Calculated properties

Formula, Case, Functional, Remark, Result
orthorhombic GeSe(001) grown on orthorhombic Y3TaO7(100), -, r2SCAN+rVV10, -, work of separation 1.11 J/m²; shortest distance across 1.87 Å; interface dipole 2.62 eV
B substituting for Si at the β-Si3N4/Si(111) interface, 1.95×10¹⁴ per cm², r²SCAN, another sort of site lies lower; a nearly equal site gives another shift; an idealized interface; this method failed its lab check, "energy relative to the main interface site (in place of Si, in the interior of β-Si3N4) 2.08 eV"
β-Ta2N(11-2-1) grown on SnSe(111) (Cmcm), -, r2SCAN+rVV10, -, shortest distance across 2.42 Å; interface dipole 0.29 eV
Ag(111) deposited on SnO2(100), -, r2SCAN+rVV10, this method failed a lab check: a work of adhesion's change between two substrates, work of separation 0.99 J/m²; work of adhesion (at most twice the metal's surface energy) 0.99 J/m²; contact angle 102 degrees
P42/mnm RuO2(110) on P63/mmc BN(0001), -, r2SCAN+rVV10, -, shortest distance across 1.65 Å; interface dipole -0.21 eV
cubic TiN(100) grown on rhombohedral RbSmO2(0001), -, r2SCAN+rVV10, this method failed a lab check: work of separation, work of separation 0.25 J/m²
hexagonal AuSn(10-11) grown on cubic SrSe(100), -, r2SCAN+rVV10, this method failed a lab check: work of separation, work of separation 0.73 J/m²
interface between Ca5Si3 and SiGe(001), -, r2SCAN with HSE06 band edges, -, electron barrier 0.41 eV; hole barrier 0.62 eV
"interface between Er3Si5 and Si(111), with segregated P", -, r²SCAN, -, interface energy 0.18 J/m²
tetragonal Si3Ge(110) [diamond structure (100)] with a tetragonal CoPt(001) overlayer, -, r2SCAN+rVV10 with HSE06 band edges, this method failed a lab check: a barrier's change between two metals on one substrate, electron barrier 0.22 eV; hole barrier 0.60 eV
Pt3Sn(111) deposited on MgF2(110), -, r2SCAN+rVV10, -, spacing 2.39 Å
trigonal SnS2(0001) with an A15 W(111) overlayer, -, r2SCAN+rVV10 with HSE06 band edges, this method failed a lab check: a barrier's change between two metals on one substrate, electron barrier 0.54 eV; hole barrier 1.75 eV
Pnma PtSi(011) on Ccce AuSn4(001), -, r2SCAN+rVV10, -, work of separation 1.76 J/m²; shortest distance across 2.50 Å; contact potential 0.63 eV
Si0.875Ge0.125/Si0.9375Sn0.0625 on Si0.75Ge0.25(001), -, HSE06 + SOC, -, electron barrier from the first layer into the second 0.039 eV; hole barrier from the first layer into the second -0.068 eV; computed first layer's gap 0.997 eV; computed second layer's gap 0.967 eV
interface between TiIr3 and 4H-SiC(0001), -, r2SCAN with HSE06 band edges, this method failed its lab check, electron barrier 1.50 eV; hole barrier 1.63 eV
In0.125Al0.875As/In0.3125Ga0.6875As on InP(001), -, HSE06 + SOC, -, electron barrier from the first layer into the second -0.682 eV; hole barrier from the first layer into the second -0.408 eV; computed first layer's gap 1.679 eV; computed second layer's gap 0.589 eV
orthorhombic Si2N2O(010) grown on α-Ta(100), -, r2SCAN+rVV10, this method missed its lab check, electronic permittivity of the film along the normal 3.27
4H-SiC covered by Ba0.6Ga0.4O1.2, -, r²SCAN, a learned potential made the glass, insulator density 5.140 g/cm³; insulator's optical permittivity 3.321
orthorhombic GeAsSe(001) grown on cubic In2O3(100), -, r2SCAN+rVV10, -, shortest distance across 1.80 Å
P63/mmc Pt2B(0001) on P-62m SrAs(10-10), -, r2SCAN+rVV10, this method failed a lab check: work of separation, work of separation 2.33 J/m²
Rh(001) deposited on Sn-terminated CaSnO3(010), -, r2SCAN+rVV10, this method failed a lab check: a work of adhesion's change between two substrates, work of separation 2.25 J/m²; work of adhesion (at most twice the metal's surface energy) 2.25 J/m²; contact angle 106 degrees
interface between NiGe and GaN(000-1), -, r2SCAN with HSE06 band edges, this method failed its lab check, electron barrier 0.84 eV; hole barrier 2.31 eV
In0.125Al0.875As/In0.25Al0.125Ga0.625P on GaAs(001), -, HSE06 + SOC, -, electron barrier from the first layer into the second 0.039 eV; hole barrier from the first layer into the second 0.045 eV; computed first layer's gap 1.869 eV; computed second layer's gap 1.952 eV
Pt(001) on Nb2O5(111) (B-type pentoxide structure), -, r2SCAN+rVV10, -, spacing 1.80 Å